crystal & space group & theory & atomic volume [Å3/atom] \\
\hline
Sr3YIr8 & P-4m2 & r2SCAN meta-GGA & 18.8 \\
BaAs & P$\bar{6}$2m & r²SCAN+rVV10 & 35.8 \\